1. In3AlP3As [Cm]: r²SCAN+D3(BJ) hole effective mass (harmonic mean over directions) 0.215 mₑ
2. rhombohedral Li7NbO6 [R3, #146]: PBEsol hole effective mass (harmonic mean over directions) 1.208 mₑ
3. monoclinic MgBeMn2Te4 [Cm, #8], +4.5% [010] uniaxial strain, lateral dimensions fixed: r2SCAN hole effective mass (harmonic mean over directions) 0.903 mₑ, largest local spin magnetic moment μ_spin 4.410 μ_B
4. tetragonal Ba2TiSnO6 [P4/mmm, #123], [001]–[110] shear strain: +1.8%: r2SCAN (remark: doubtful) hole effective mass (harmonic mean over directions) 1.165 mₑ